DFT results

We ran DFT-PBEsol on rhombohedral Hf2Ti3CN4 (R3m, No. 160) and found that its DOS within ~0.4 eV of E_F is 0.323 states/eV per atom.
When O substituting for S in Pd4S (P-421c) (1 in 8) is calculated with r2SCAN+SOC, the DOS within ~0.4 eV of E_F is 0.590 states/eV per atom.
When orthorhombic Na2In3SnPb2 (Pmmm, No. 47) is calculated with DFT (r2SCAN), the DOS within ~0.4 eV of E_F is 0.470 states/eV per atom.
When trigonal TaW2MoS8 (P3m1, No. 156) is calculated with r2SCAN+rVV10, the DOS within ~0.4 eV of E_F is 0.167 states/eV per atom.